First-principles data

## body-centered cubic tantalum metal, [001] axis strained uniaxially by -1%
r²SCAN results
mass density: 16.68 g/cm3
mean nearest-neighbour distance: 2.860 angstrom
shortest Ta nearest-neighbour distance: 2.860 angstrom
first-shell Ta bond distance (max.): 2.860 angstrom
⟨ε_⊥⟩: 0.403 %
expt.: unstrained Ta (Im-3m): density 16600 kg/m³ (at STP)

## Li2ScTlS2Se2 (P1)
PET-OMat-S (machine-learned potential) results
formation energy per atom: -1.1 eV atom⁻¹